{"formula": "the reaction CHCCHC* → CCHCC* + H* on Al/Cu-terminated θ-CuAl2(101)", "xc": "harmonic transition-state theory on RPBE//rev-vdW-DF2", "log10(k1/s⁻¹), forward step, T = 200 °C": -2.6, "log10(k1/s⁻¹), forward step, T = 300 °C": 0.2, "log10(k1/s⁻¹), forward step, T = 400 °C": 2.2, "log10 kb (s⁻¹ per site, unit coverages) at 300 °C": 3.7}
{"formula": "MoO2(acac)2 adsorbed on Mo(321) precovered with 5.4 CO per nm²", "case": "1.67 nm² cell, acac: acetylacetonate", "xc": "optB88-vdW//rev-vdW-DF2", "remark": "the same calculation in rev-vdW-DF2 missed its lab check on clean surfaces", "binding energy to the surface (negative if bound) [eV]": -5.04}
{"formula": "YAG (Y₃Al₅O₁₂)", "case": "Cl in an interstitial position", "xc": "DFT-HSE06", "remark": "the guest may have taken a host atom's site", "d_min(Cl–Al), q = +1 [Å]": 2.27, "d_min(Cl–Al), q = 0 [Å]": 2.29}
{"formula": "monoclinic HfO₂", "case": "Sn–In defect pair (Sn_Hf–In_Hf), charge 0, spin 1/2, about C1 symmetry, nucleus: O with 2 Hf at 2.14 to 2.22 Å and 1 In at 2.22 Å, with the most spin", "xc": "PBEsol on HSE06 geometries", "remark": "a lower, rearranged state exists", "a_iso(¹⁷O) [MHz]": -18.5, "anisotropic ¹⁷O hyperfine coupling constant b (A∥ = a + 2b) [MHz]": -72.8, "CQ(¹⁷O) [MHz]": -6.97, "Voronoi spin population of the atom [electrons]": 0.500}
{"formula": "N-decorated V_O near the interface between Al₂O₃ and cation-terminated In₀.₅Ga₀.₅As(001)", "case": "In₀.₅Ga₀.₅As side, 0.1 Å from interface 1, i.e. the upper (001) face of In₀.₅Ga₀.₅As with cation termination meeting Al₂O₃", "xc": "DFT-HSE06", "remark": "one site in one model; includes a wider rearrangement of the stack; this method missed its lab check", "(+1/-1) charge transition level above the VBM of In₀.₅Ga₀.₅As [eV]": 0.43}
{"formula": "gas-phase reaction MoCl5 + SiH3OH → Mo(OSiH3)Cl4 + HCl", "case": "second reactant: a molecular model of a lone silanol, in its smallest model; surface modeled: silica", "xc": "ωB97X-D3(BJ)", "distance between the newly bonded Mo and O atoms in the first product [Å]": 1.77, "Mayer bond order of the first product's new molybdenum–oxygen bond": 1.13, "Hirshfeld charge of Mo in the first product [e]": 0.74, "interatomic distance R(H-Cl) of the newly created bond in the second product [Å]": 1.28, "H-Cl Mayer BO (bond formed, product 2)": 0.99}
{"formula": "the reaction Ir(C2H4)2(Cp)* → Ir(C2H4)(Cp)* + C2H4* on Ir(111) precovered with 1.2 (Cp) per nm²", "case": "1.61 nm² cell", "xc": "RPBE//rev-vdW-DF2", "remark": "no saddle was found on the path", "apparent barrier along the proposed path, referenced to the gas-phase reactant [eV]": 2.14}
{"formula": "ordered Hf₀.₅Zr₀.₅O₂", "sg": "Pc", "case": "vacancy–W defect pair (V_O–W_Hf), polar orthorhombic phase, Hf and Zr in alternate (001) planes, charge +1, spin 1/2, on the O site with 2 Hf and 2 Zr at a mean 2.19 Å, about C1 symmetry, nucleus: O with 1 W at 1.94 Å, 1 Hf at 2.19 Å and 1 Zr at 2.21 Å, 1.94 Å from the atom with the most spin", "xc": "PBEsol on HSE06 geometries", "a_iso(¹⁷O) [MHz]": 1.68, "anisotropic ¹⁷O hyperfine coupling constant b (A∥ = a + 2b) [MHz]": -6.51, "CQ(¹⁷O) [MHz]": 2.59, "Voronoi spin population of the atom [electrons]": 0.053}
{"formula": "Sn dopant at the coincidence-matched Ru(0001)–Ti(0001) heterointerface", "case": "1 solute per 1.01 nm², 16:13 surface unit cell match, twist angle 13.9°, Ti strain 2.2% and 2.2%", "xc": "RPBE", "remark": "the same calculation in r2SCAN missed its lab check; an idealized interface, with no sites tried inside the Ti; the conductor would break within itself first", "solute-induced change in the work of separation per solute atom in the Rice-Wang model, solute on the Ti side after fracture (negative = embrittling) [eV]": -1.12}
{"formula": "hexagonal HfB₂", "sg": "P6/mmm", "case": "dissolved Ni, chemical-potential range limited by precipitation of the pure elements or by vacancies forming spontaneously, without other compounds as competing phases", "xc": "PBEsol on r2SCAN geometries", "remark": "not checked against measurements; may not be converged with the cell's size; this route is in doubt", "Hf-rich equilibrium activation enthalpy of interstitial diffusion, with its most stable site as the zero of energy [eV]": 7.70, "B-rich equilibrium activation enthalpy of interstitial diffusion, with its most stable site as the zero of energy [eV]": 6.74}
{"formula": "β-Si₃N₄(0001) surface with 6.0 F and 6.0 NH per nm²", "case": "Al atom (bonded to 3 C, and to F of the surface) of intact adsorbed AlEt3, adsorbate coverage of 0.67 per nm²", "xc": "PBEsol ΔSCF on r2SCAN+rVV10 geometries", "remark": "not checked against measurements; at best metastable, as a reacted form is lower", "Al 2p3/2 core-electron binding energy shift (ΔCEBE) from Al attached to 3 C in gaseous Al(C2H5)3 [eV]": -1.28}
{"formula": "zinc-blende GaAs", "case": "Pt dopant on a Ga site, charge -2, spin 1/2, about Cs symmetry, nucleus: As with 4 Ga at 2.45 to 2.48 Å, 6.26 Å from the atom with the most spin, mean of 2 alike", "xc": "DD-PBE0 on HSE06 geometries", "arsenic-75 quadrupolar coupling constant CQ [MHz]": -10.4, "Voronoi spin population of the atom [electrons]": 0.025}
{"formula": "corundum (Al₂O₃)", "case": "Zr–Si defect pair (Zr_Al–Si_Al), charge +1, spin 1/2, about C1 symmetry, nucleus: Zr with 6 O at 1.99 to 2.19 Å, part of the defect and with the most spin", "xc": "r2SCAN on HSE06 geometries", "remark": "hardly checked against measurements for such a metal; this charge is never the stable one; the orbital term is left out, and may be large; the isotropic part lacks core polarization; in a test radical the isotropic part was over 25% off the all-electron value", "axial hyperfine parameter b of ⁹¹Zr (defined by A∥ = a + 2b) [MHz]": 24.6}
{"formula": "tetragonal SrTiO₃", "case": "H–Mg defect pair (Hᵢ–Mg_Ti), charge state -1", "xc": "DFT-r2SCAN", "remark": "such values missed their lab check", "average change in oxygen 1s binding energy from its perfect-crystal value for 2 atoms 3.7 Å from the defect center (initial-state approximation) [eV]": 0.02}
{"formula": "polar orthorhombic ZrO₂ (space group 29) with cation-site Zn at 3.12% and compensating O vacancies on 1.56% of the O sublattice", "case": "(001) thin film, in-plane biaxial strain -2%, one Zr₃₁ZnO₆₃ quasirandom supercell, homogeneous ferroelectric switching with the path passing through the tetragonal polymorph", "xc": "r2SCAN+rVV10", "remark": "not checked against measurements", "transition-state energy for polarization switching, relative to the initial polar state [meV per formula unit]": 33.5, "energy of the switched state relative to the initial state, with the dopant sites unchanged [meV per formula unit]": 10.4, "spontaneous polarization Ps (half the switched charge along c) [μC/cm2]": 55.8}
{"formula": "reaction Al(N(CH₃)₂)3* → Al(N(CH₃)₂)2* + N(CH₃)₂* on Al-terminated RuAl(100) precovered with 11.2 F per nm²", "case": "cell cross-section 1.61 nm^2", "xc": "rev-vdW-DF2", "remark": "the barrier may be too high, as the path starts above the reactants' lowest state; the layer rearranges into a higher form than its reference, and a lower one may exist; the search may have missed a lower arrangement of the layer", "dTS(Al-N), breaking bond [Å]": 2.84, "TS imaginary mode frequency with a frozen slab (absolute value) [cm^-1]": 113, "q_ads(TS), net Bader charge [e]": 0.79, "ZPVE correction to the forward barrier height [eV]": -0.16}
{"formula": "F interstitial at the coincidence-lattice interface between NiAl(110) and bilayer graphene", "case": "solute coverage of one atom per 1.04 nm², surface unit cells matched 9:20, relative rotation 30°, 0.8% and -1.2% strain on graphene", "xc": "r2SCAN+rVV10", "remark": "the same calculation in r2SCAN missed its lab check; an idealized interface, with no sites tried inside the graphene", "Rice-Wang change in work of separation per solute atom, solute on the NiAl fracture surface (negative if embrittling) [eV]": -0.24, "ΔW_sep/A, solute on the NiAl fracture surface [J m⁻²]": -0.04}
{"formula": "2H-MoS₂", "sg": "P6₃/mmc", "case": "F–C defect pair (F_S–C_S), 2H polytype, at the measured lattice, charge 0, C3v symmetry, atom: the defect's F, with 3 Mo and 1 C as neighbours", "xc": "DFT-r2SCAN", "Einstein frequency along the stiffest axis (all other atoms fixed) [cm^-1]": 375, "Einstein-oscillator wavenumber ν̃_E for one atom vibrating along its second-stiffest axis in an otherwise rigid lattice [cm^-1]": 194, "lowest vibrational wavenumber from the single-atom partial Hessian (all other atoms frozen) [cm^-1]": 191}
{"formula": "α-cristobalite SiO2(101) with 4.9 single silanols per nm²", "case": "band of the Si-O stretch of O bonded to Mo and Si (mixed with the Mo-O stretch of O bonded to Mo and Si; one mode per cell) at the reacting site before the step O-MoOCl3* + H2S → O-MoOCl2(SH)* + HCl (earlier: MoOCl4 binds at O-H and loses Cl as HCl), 1.6 nm² cell", "xc": "DFT-PBEsol", "remark": "not checked against measurements; rough, from few k-points", "per-cell infrared absorption intensity summed over x and y in the surface plane [km/mol]": 140}
{"formula": "aqueous cleavage of the Ge-Si bond of Ge(OH)2-Si on an edge of a ten-atom cage cut from silicon and capped with H, as on a (100) face, with Si elsewhere (a cluster model of SiGe) by HF", "case": "3 extra explicit H2O, [etchant] = 1 M, associative pathway", "xc": "PBE0-D3(BJ)/SMD//B3LYP-D4", "remark": "this method missed its lab check; the change with temperature is unreliable; ωB97M-V's barriers for Ge and SiGe are far above those from measured etch rates", "log10 of the pseudo-first-order Eyring rate constant per bond in s⁻¹ at 80 °C and 1 mol/L etchant": -7.8}
{"formula": "amorphous indium-gallium oxide (1:2 In:Ga)", "case": "O vacancy holding one H (charge 0; as H on metal; the missing O was bonded to 1 In and 2 Ga; nearest metals Ga at 1.7 Å, In at 2.1 Å, Ga at 2.4 Å, In at 3.0 Å and Ga at 3.6 Å)", "xc": "LAK on r2SCAN geometries", "remark": "not checked against measurements; a learned potential made the glass; it may ionize in a larger cell; this form is never the stable one in HSE06", "standard deviation σ of the entire In, Ga and H hyperfine pattern in ESR [mT]": 627.8, "RMS field spread σB of the whole In, Ga and H EPR hyperfine pattern about its center of gravity (largest single-nucleus contribution excluded) [mT]": 61.6, "spin participation ratio (as a fraction of a cell of about 180 atoms)": 0.030}
{"formula": "4H-SiC", "sg": "P63mc", "case": "Al on Si's site next to a vacancy of C, 4H polytype, charge -1, on the C site with 4 Si at 1.88 to 1.90 Å and the Si site with 4 C at 1.88 to 1.89 Å, atom: Al with 3 C at 1.97 to 2.04 Å, part of the defect", "xc": "DFT-r2SCAN", "remark": "the ground state's spin is unsure; the vacancy's electrons may be shared out unevenly", "Al Bader charge q (ground state) [e]": 2.17}
{"formula": "adsorbate-free MgO(100)", "case": "one impact of a neutral 25 eV Ar atom, normally incident, impact parameters 0.62 Å (O, at the top) and 1.48 Å (Mg, at the top), 0 K, depth zero at the highest host atom, positive inward, negative outward", "xc": "r2SCAN molecular dynamics", "remark": "the total energy wasn't well conserved; one trajectory, not a mean", "kinetic energy of the impinging particle at a simulation time of 84.4 fs [eV]": 0.68, "kinetic energy of the impinging particle at a simulation time of 122.9 fs [eV]": 4.45, "kinetic energy of the impinging particle at a simulation time of 136.2 fs [eV]": 5.56, "kinetic energy of the impinging particle at a simulation time of 148.5 fs [eV]": 6.10, "kinetic energy of the impinging particle at a simulation time of 172.2 fs [eV]": 6.27}
{"formula": "amorphous gallium-zinc oxide (1:1 Ga:Zn)", "case": "Zn atom (with a share of the trapped electrons; neighbours O at 1.95, 2.08 and 2.13 Å; nearest metal Ga at 2.40 Å; 1.39 Å from the defect) at an O vacancy (charge 0; the missing O was bonded to 2 Ga and 1 Zn; nearest metals Zn at 1.4 Å, Ga at 1.7 Å, Ga at 3.0 Å, Ga at 3.1 Å and Ga at 3.4 Å)", "xc": "LAK on r2SCAN geometries", "remark": "such values missed their lab check; a learned potential made the glass; the sign means little, as η is near 1", "⁶⁷Zn quadrupolar coupling constant C_Q [MHz]": -20.7, "EFG asymmetry parameter η": 0.99}
{"formula": "a-La₂Si₂O₇", "case": "one He atom, lowest-energy site in one cell, centered 2.62 Å from the nearest atom of the pristine glass, shortest contact He–O 2.63 Å", "xc": "r2SCAN+rVV10", "remark": "not checked against measurements; a learned potential made the glass", "gas insertion energy E_ins (w.r.t. the free gas, negative for binding) [eV]": 0.02, "vibrational zero-point contribution to the solution energy E_sol [eV]": 0.04}
{"formula": "a-GeSe", "case": "reaction Ge-Ge + H2O → Ge-OH + H-Ge of one molecule with one Ge-Ge bond, representative site, bond length 2.47 Å, first shell of attacked Ge: 2 Se + 2 Ge, first shell of leaving Ge: 2 Se + 2 Ge at 91°, 102°, 151° to the bond", "xc": "PBE0-D3(BJ) on r2SCAN+rVV10 geometries", "remark": "barely checked against measurements; a learned potential made the glass; probably about 0.2 eV too low, to judge by coupled cluster on molecules", "ΔE‡ (relative to the separated gas molecule and glass) [eV]": 2.03, "Ea (from the molecule's lowest state next to the bond) [eV]": 2.51}
{"formula": "(CH₃)₂NNH₂* → N(CH₃)₂* + NH₂* on PF₃/Rh(111) (PF₃ precoverage = 3.0 nm⁻²)", "case": "cell cross-section 1.01 nm^2", "xc": "r2SCAN+rVV10//rev-vdW-DF2", "remark": "the same calculation in rev-vdW-DF2 missed its lab check on clean surfaces' barriers; the layer rearranges into a higher form than its reference, and a lower one may exist; the slab's lower magnetic state isn't used", "forward activation barrier from the adsorbed reactant [eV]": 0.80, "coverage-induced shift of the transition-state energy from its clean-surface value, both relative to the gas phase [eV]": 0.00}
{"formula": "amorphous multicomponent oxide with In, Ga and Zn cations in a mole ratio of 2:3:1", "case": "Ga atom (bonded to 5 O at 1.87 to 2.10 Å), melt-quench model no. 8, without defects", "xc": "HSE06 on r2SCAN geometries", "remark": "such values missed their lab check; a learned potential made the glass; the sign means little, as η is near 1", "C_Q (e²qQ/h) of ⁷¹Ga [MHz]": 14.5}
{"formula": "isolated Ir atom on bare Si(100) with tilted surface dimers in p(2×2) order", "case": "reactive adsorption included", "xc": "HSE06+D3(BJ)//r2SCAN+rVV10", "remark": "the same calculation in r2SCAN+rVV10 missed its lab check; it reacts with the surface, and a lower structure may well be missing", "E_bind vs. free atom (> 0 if bound) [eV]": 6.87}
{"formula": "near-interfacial V_O in an amorphous Al₂O₃/SiO₂ bilayer, both layers amorphous", "case": "6.1 Å into the amorphous SiO2 from interface 1, total charge 0, reaction: among the atoms of Si-Si + HF, a step that breaks F-H and forms Si-H and Si-F", "xc": "RPBE + transition-state theory with a kT/h prefactor", "remark": "one path at one site in one model; a more direct path may be much lower; may include a change elsewhere in the stack; not checked against measurements", "log10(k_rev/s⁻¹) with zero-point energy correction at 125 °C": -36.4, "log10(k_rev/s⁻¹) with zero-point energy correction at 400 °C": -16.0}
{"formula": "SiHF2 adsorbed on Si-terminated Mo5Si3(110)", "xc": "RPBE//rev-vdW-DF2", "remark": "the same calculation in rev-vdW-DF2 missed its lab check", "ΔEf (vs. HF(g), SiH₄(g), H₂(g)) [eV]": -3.04}
{"formula": "amorphous indium-gallium oxide (1:5 In:Ga)", "case": "Ga atom (bonded to 5 O; 3.29 Å from the defect) at an O vacancy holding two H (charge 0; as two H on metals; the missing O was bonded to 3 Ga; nearest metals Ga at 1.9 Å, Ga at 1.9 Å, Ga at 2.1 Å, Ga at 3.1 Å and Ga at 3.6 Å)", "xc": "LAK on r2SCAN geometries", "remark": "such values missed their lab check; a learned potential made the glass", "C_Q (e²qQ/h) of ⁷¹Ga [MHz]": 12.0}